Calculated properties

cubic SrRhAs (001) (No. 198), film 9.7 angstroms in thickness / HISS / work function φ 3.6 eV
monoclinic Ba3Zn4Ge2 (110) (No. 12), film 16.5 angstroms in thickness / HISS / work function φ 3.2 eV
hexagonal Ca2Pd6As3 (10-10) (No. 189), film 6.3 angstroms in thickness / r2SCAN / work function φ 3.8 eV
hexagonal LuAuSi (11-20) (No. 187), film 6.4 angstroms in thickness / r2SCAN+SOC / work function φ 4.3 eV
orthorhombic AgCu5 (010) (No. 65), film 21.9 angstroms in thickness / BEEF-vdW / work function φ 4.6 eV
ZnSn4 (Ccce), (010) surface, 11.8 Å film / PBEsol / work function φ 3.9 eV
monoclinic Ca6O5F (010) (No. 12), film 10.1 angstroms in thickness / r2SCAN / work function φ 3.0 eV
Sr2CaI6, neutral vacancy on the iodine sublattice (V_I) (next to 3 Sr) in a sheet, supercell of 45 atoms / LDA (remark: doubtful) / work function φ 3.3 eV
Sc3Hf2ZrN6 (C2/m), (010) surface, 4.8 Å film / r2SCAN+SOC / work function φ 2.9 eV
Ba, (0001)-oriented film, ~14 Å thick / PBEsol / work function φ 2.4 eV
cubic NpS (001) (No. 225), film 8.1 angstroms in thickness / HISS (remark: doubtful: this k-mesh is coarse for a metal) / work function φ 2.0 eV
CaMg5Sn6 (C2/m), (010) surface, 21.5 Å film / optPBE-vdW / work function φ 4.0 eV
tetragonal NaLi2CrO4 (100) (No. 121), film 10.0 angstroms in thickness / PBEsol / work function φ 4.1 eV
orthorhombic Zr2Al3 (100) (No. 43), film 9.6 angstroms in thickness / HSE06 / work function φ 3.9 eV
orthorhombic HfNbTi2O8 (100) (No. 65), film 9.9 angstroms in thickness / r2SCAN / work function φ 4.4 eV
Hf5Te4 (I4/m), (101) surface, 10.5 Å film / HSEsol / work function φ 3.7 eV
FrAgF5 (C2/m), (100) surface, 13.3 Å film / PBEsol / work function φ 8.5 eV
LaAg3Zn2 (P63/mmc), (10-10) surface, 7.9 Å film / PBEsol (remark: doubtful: the cells may differ in a second way, such as a distortion that only some of them made, so their differences needn't come from the stated change) / work function φ 4.2 eV
tetragonal WRh3 (100) (No. 139), film 3.8 angstroms in thickness / PBEsol / work function φ 4.9 eV
Hf6PdGa2 (P-62m), (10-10) surface, 13.5 Å film / LDA / work function φ 3.8 eV
tetragonal TiTaMo2 (110) (No. 99), film 4.4 angstroms in thickness / PBEsol / work function φ 4.6 eV
NbCu2 (P6/mmm), (11-20) surface, 10.6 Å film / WC / work function φ 4.7 eV
WRh2Cu (I4/mmm), (100) surface, 7.7 Å film / WC / work function φ 4.8 eV
tetragonal CaAg2GeSi (100) (No. 107), film 4.3 angstroms in thickness / HSE03 / work function φ 3.7 eV
IrPt (I41/amd), (001) surface, 11.6 Å film / LDA / work function φ 5.7 eV
monoclinic Ca5Pd2 (001) (No. 15), film 11.3 angstroms in thickness / r2SCAN / work function φ 2.9 eV
rhombohedral Hf2TaSe6 (No. 148), 2D sheet, 1-layer slab / HSEsol (remark: doubtful) / work function φ 5.0 eV
TiCoGeSi (Pmn21), (100) surface, 3.8 Å film / r2SCAN+rVV10 / work function φ 4.7 eV
FeB-type ZrGe (110), film 6.8 angstroms in thickness / r2SCAN+D3(BJ) / work function φ 3.6 eV
hexagonal MgIr2 (10-10) (No. 194), film 4.5 angstroms in thickness / HSE06 / work function φ 4.3 eV
Mg3PdIn (C2/m), (001) surface, 8.7 Å film / r2SCAN / work function φ 4.1 eV
trigonal Zr2Ni4GaSb (10-10) (No. 164), film 3.6 angstroms in thickness / r2SCAN / work function φ 3.6 eV